Computed values

[HSE12s] Rh4NiZn, (100)-oriented slab, thickness: approx. 13 Å, indexing: ordered cell: average DOS within approximately ±0.2 eV of the Fermi level = 0.734 states/eV per atom
[LDA] CoPtCu (I4mm): average DOS within approximately ±0.2 eV of the Fermi level = 1.000 states/eV per atom, Fermi-surface average of vF = 3.171 10⁵ m/s, spin polarisation of the electronic states near the Fermi level = -63.08 %, maximum local spin moment = 1.653 Bohr magnetons
[SCAN+rVV10] Be2Hf (P6/mmm), (11-20) surface, 9.4 Å film: average DOS within approximately ±0.2 eV of the Fermi level = 0.934 states/eV per atom
[r2SCAN] Hf4RhIn(110) (P4/mmm), 6.8 Å thick: average DOS within approximately ±0.2 eV of the Fermi level = 0.806 states/eV per atom
[HSE06] Zr2Ta2Rh(101) (I4/mmm), 9.7 Å thick: average DOS within approximately ±0.2 eV of the Fermi level = 0.695 states/eV per atom
[r2SCAN+SOC] PdZnIn4(101) (P4/mmm), 7.4 Å thick: average DOS within approximately ±0.2 eV of the Fermi level = 0.469 states/eV per atom
[vdW-DF2] Sc5Pd4Au (P4/mmm): average DOS within approximately ±0.2 eV of the Fermi level = 0.780 states/eV per atom
[vdW-DF-cx] Ca2MgNi2(100) (Immm), 6.2 Å thick (remark: doubtful): average DOS within approximately ±0.2 eV of the Fermi level = 0.586 states/eV per atom
[r2SCAN] CaAuAs, (11-20) film, about 11 Å thick (on the ordered crystal's own axes), with P for the outermost As: average DOS within approximately ±0.2 eV of the Fermi level = 0.182 states/eV per atom
[r2SCAN] HfFeRhAl(110) (F-43m), 6.5 Å thick: average DOS within approximately ±0.2 eV of the Fermi level = 0.562 states/eV per atom, spin polarisation of the electronic states near the Fermi level = -9.17 %, maximum local spin moment = 2.335 Bohr magnetons
[r2SCAN+SOC] Ba2PtPdGa6(11-20) (R-3m), 13.1 Å thick (remark: doubtful: the cells may differ in a second way, such as a distortion that only some of them made, so their differences needn't come from the stated change): average DOS within approximately ±0.2 eV of the Fermi level = 0.306 states/eV per atom
[v2-sregTM] Ba4Mg3(101) (I4/mmm), 12.5 Å thick: average DOS within approximately ±0.2 eV of the Fermi level = 1.140 states/eV per atom
[LDA] Ca2Pd6Ga(001) (C2/m), 11.7 Å thick: average DOS within approximately ±0.2 eV of the Fermi level = 0.381 states/eV per atom
[PBEsol] Ca4AuSnN2 (Amm2), (010) surface, 5.2 Å film: average DOS within approximately ±0.2 eV of the Fermi level = 0.395 states/eV per atom
[optB86b-vdW] TiBi2(101) (I4/mcm), 11.2 Å thick: average DOS within approximately ±0.2 eV of the Fermi level = 0.743 states/eV per atom
[PBEsol] HfPTe(010) (Immm), 11.1 Å thick: average DOS within approximately ±0.2 eV of the Fermi level = 0.087 states/eV per atom
[r2SCAN] Ta3Mo3C4 (P4mm), (110) surface, 4.4 Å film: average DOS within approximately ±0.2 eV of the Fermi level = 0.356 states/eV per atom
[optB88-vdW] NiAl2, (100)-oriented slab, t_film ≈ 8 Å, surface ∥ parent {100}_tet, In replacing the outermost Al (remark: doubtful): average DOS within approximately ±0.2 eV of the Fermi level = 0.366 states/eV per atom
[HSE03] La5Ag4 (C2/m), (010) surface, 4.0 Å film: average DOS within approximately ±0.2 eV of the Fermi level = 1.194 states/eV per atom
[HISS] NbRuCo(11-20) (P63/mmc), 8.4 Å thick: average DOS within approximately ±0.2 eV of the Fermi level = 0.507 states/eV per atom
[PBEsol] Hf2ZrC2N(10-10) (P-3m1), 8.4 Å thick: average DOS within approximately ±0.2 eV of the Fermi level = 0.546 states/eV per atom
[WC] Fe5Ir (Cmmm): average DOS within approximately ±0.2 eV of the Fermi level = 0.891 states/eV per atom, spin polarisation of the electronic states near the Fermi level = 22.20 %, maximum local spin moment = 2.530 Bohr magnetons
[PBEsol] Pt2AuTe3(0001) (P-3m1), 10.2 Å thick: average DOS within approximately ±0.2 eV of the Fermi level = 0.292 states/eV per atom
[PBEsol] Ir2Ni(001) (I4/mmm), 10.8 Å thick: average DOS within approximately ±0.2 eV of the Fermi level = 1.583 states/eV per atom
[WC] AuAgSn2(010) (P21/m), 4.3 Å thick: average DOS within approximately ±0.2 eV of the Fermi level = 0.458 states/eV per atom
[v2-sregTM] Sc2In3(110) (P4/m), 10.0 Å thick: average DOS within approximately ±0.2 eV of the Fermi level = 0.801 states/eV per atom
[r2SCAN] Pt3Zn2(110) (P4/mmm), 6.0 Å thick (remark: doubtful): average DOS within approximately ±0.2 eV of the Fermi level = 0.540 states/eV per atom
[HSE06] Ti6Ir5 (Cmmm), (010) surface, 6.3 Å film: average DOS within approximately ±0.2 eV of the Fermi level = 0.423 states/eV per atom
[PBEsol] L21 GdCu2In(110), 9.3 Å thick: average DOS within approximately ±0.2 eV of the Fermi level = 0.714 states/eV per atom, spin polarisation of the electronic states near the Fermi level = -14.98 %, maximum local spin moment = 6.990 Bohr magnetons
[r2SCAN+SOC] ordered Ba0.5Sr0.5(10-10) (P-3m1), 7.4 Å thick (remark: doubtful): average DOS within approximately ±0.2 eV of the Fermi level = 2.024 states/eV per atom
[PBEsol] Ru2Co3Ni (P3m1), (11-20) surface, 6.5 Å film: average DOS within approximately ±0.2 eV of the Fermi level = 1.362 states/eV per atom, spin polarisation of the electronic states near the Fermi level = -41.03 %, maximum local spin moment = 1.934 Bohr magnetons
[HSE03] LaNb2Al4(100) (I4/mmm), 3.5 Å thick: average DOS within approximately ±0.2 eV of the Fermi level = 1.043 states/eV per atom